compound, functional, remark, "energy change for attachment to the step from the lower terrace, relative to the terrace site [eV]"
a single Co adatom at a close-packed step of Pd(100), RPBE, the slab's magnetism may be an artefact, -0.296
isolated Ni adatom at the A-type step (square microfacet) of Pt(111), PBEsol, -, -0.962
a single Cr adatom at a close-packed step of Ir(100), RPBE, -, -0.335
isolated Mg adatom at the A-type step (square microfacet) of Hf(0001), RPBE, the slab's magnetism may be an artefact, -0.326
"Nb/V(110), single adatom at a close-packed step", PBEsol, -, -1.178
a single Mo adatom at a B step (with a triangular microfacet) of Mg(0001), PBEsol, "the adatom is metastable, as it's lower once it enters or rearranges the surface; functionals disagree on its spin", -1.072
isolated Ru adatom at the A-type step (square microfacet) of Au(111), r²SCAN+rVV10, "the adatom is metastable, as it's lower once it enters or rearranges the surface", -1.059